Calculations on BeCdAgBS₄ in I-4, no. 82 with r²SCAN+rVV10 yield a bulk modulus K of 88 GPa.